Calculated properties

Formula; Space group; System; Functional; Remark; Substitution energy [eV]
chalcopyrite As2CdGe; I-42d, No. 122; point defect Y_{Cd}, 1 in 10; TM; doubtful: it includes the strain energy of another functional's geometry; -0.8
LiNbO3-type O3SnZn; -; point defect Re_{Zn}, 1 in 8; DFT-HSE06; doubtful: it includes the strain energy of another functional's geometry; 3.8
wurtzite-stannite CdCu2GeS4; Pmn2_1, No. 31; point defect As_{S} (site 2 of 3), 1 in 16; r²SCAN+D3(BJ)-ATM; -; 1.7
Ag5Se4; I4/m, No. 87; point defect Au_{Ag} (6-fold site), 1 in 15; DFT-PBEsol; -; 0.1
HgMgTe4Zn2; R3m, No. 160; point defect In_{Zn} (site 2 of 2), 1 in 8; DFT-HSE06; doubtful: it includes the strain energy of another functional's geometry; 1.3
GeHf2O8Sn; Pm, No. 6; point defect Ta_{Sn}, 1 in 4; DFT-r2SCAN; -; -2.7
W3MoSe4Te4; P-6m2; Sb substituting for Mo, 1 in 4; SevenNet-l3i5 (machine-learned potential); doubtful: it includes the strain energy of another functional's geometry; 2.8
rhombohedral KNbO3; R3m; Rb substituting for K, 1 in 7; DFT-PBEsol; doubtful: the cell isn't fully relaxed; 0.4
Ba5Ga5Sn; P-6m2, No. 187; point defect As_{Sn}, 1 in 4; DFT-HSE06; -; -0.9
chalcopyrite As2MgSi; -; point defect Ge_{Si}, 1 in 16; DFT-PBEsol; -; 0.2
HfCuSn; P31m; Li substituting for Cu, 1 in 9; SOGGA; doubtful: it includes the strain energy of another functional's geometry; -0.3
InGa5P4As2; C222; S substituting for As, 1 in 4; DFT (LDA); doubtful: it includes the strain energy of another functional's geometry; 0.0
A15 Nb3Pt; Pm-3n, No. 223; point defect Gd_{Nb}, 1 in 24; DFT-r2SCAN; -; 1.0
Ti8C5; R-3m; Pt substituting for Ti (3-fold site), 1 in 16; DFT-HSE06; -; 1.2
Ag3Pt2; R-3m, No. 166; point defect Cu_{Ag} (next to 6 Ag and 6 Pt), 1 in 21; DFT-r2SCAN; -; 0.0
G-phase Al12Mn; -; point defect Si_{Mn}, 1 in 4; r²SCAN-L; doubtful: it includes the strain energy of another functional's geometry; 3.7
Nb2Pd; P4/nmm; Ag substituting for Pd, 1 in 8; PET-OMAD-S (machine-learned potential); -; 1.0
GeNa4O4; P-1, No. 2; point defect H_{O} (site 2 of 4), 1 in 16; MACE-MPA-0 (machine-learned potential); -; 4.1
CaCl6Li2Mg; R3, No. 146; point defect Zn_{Mg}, 1 in 4; DFT-r2SCAN; -; 2.6
Cl6K2LiSc; I4/m, No. 87; point defect Cs_{K}, 1 in 10; DFT-PBEsol; -; -0.2
Zr2Ni12Si7; P-3; Zn substituting for Si (6-fold site), 1 in 14; DFT-PBEsol; -; 1.0
AuIn2; Fm-3m; Y substituting for In, 1 in 16; WC; doubtful: it includes the strain energy of another functional's geometry; -1.1
AlCo2Si2; P-3m1, No. 164; point defect Zn_{Al}, 1 in 9; WC; doubtful: it includes the strain energy of another functional's geometry; 0.8
HfZrMoRh; F-43m; Ag substituting for Rh, 1 in 8; DFT (LDA); doubtful: it includes the strain energy of another functional's geometry; 1.5